First-principles data

When monoclinic FeCo3B4 (Pm) (element: Fe) is calculated with r2SCAN, the ⁵⁷Fe ΔδIS (max − min over sites) is 0.00 mm/s and the ⁵⁷Fe Mössbauer quadrupole splitting ΔEQ is 0.68 mm/s. We ran r2SCAN on trigonal Fe2AlO6 (P321) (element: Fe) and found that its ⁵⁷Fe ΔδIS (max − min over sites) is 0.26 mm/s and its ⁵⁷Fe Mössbauer quadrupole splitting ΔEQ is 1.25 mm/s.